Computed values

| Crystal | Space group | Method | NN Th–N separation [Å] | NN Th–As separation [Å] |
|---|---|---|---|---|
| Th3As2N2 | C2/m, #12 | DFT-r2SCAN | 2.34 | 2.96 |